Calculated properties

Task: estimate the GGA-PBEsol result for LiH (Fm-3m) (-1% biaxial strain in the (001) plane).
Answer: calculated smallest direct gap 2.659 eV